First-principles data

orthorhombic ClI7Rb4 (Amm2) was studied in DFT-r2SCAN (remark: doubtful: the cell and its end members may not have kept one structure), where its energy of mixing from RbCl2 and RbI2 in the I4/mmm structure equals 17.15 meV/atom.